DFT results

| formula | functional | formation energy [eV per atom] | measured |
|---|---|---|---|
| 9R perovskite BaSiO$_3$ | HSE06 | -2.8 | BaSiO3 (P212121): formation enthalpy = -388.7 kcal/mol (298 K) |